the reactant complex of the gas-phase protolysis ReF6 + N2H4 → Re(NH2NH)F5 + HF, doublet; PBE0-D3(BJ)//ωB97X-D3(BJ) (remark: not checked against measurements; spin-contaminated; strong spin-orbit coupling is left out); enthalpy at 298 K relative to the separated reactants: -72.2 kJ/mol